KBe2BO3H2 (R32, no. 155); SevenNet-l3i5 (machine-learned potential) (remark: doubtful: it relaxed to a cell whose proportions differ from the given one's by over 8%); elastic tensor component C44 16.52 GPa; Poisson's ratio (Hill) 0.243; isotropic aggregate VP 7.722 km/s; isotropic aggregate VS 4.499 km/s; Debye characteristic temperature from elastic data 643.7 K
HgAlN3O6 (R3, no. 146); MACE-MPA-0 (machine-learned potential); elastic tensor component C44 4.91 GPa; Poisson's ratio (Hill) 0.297; isotropic aggregate VP 2.332 km/s; isotropic aggregate VS 1.253 km/s; Debye characteristic temperature from elastic data 143.4 K